{"compound": "TlSe-type InGaTe2", "space_group": "I4/mcm", "method": "GGA-PBEsol", "ΔEf [eV atom⁻¹]": -0.3}
{"compound": "Cu2Ge2SSe3", "space_group": "Cmmm", "method": "GGA-PBEsol", "ΔEf [eV atom⁻¹]": -0.1}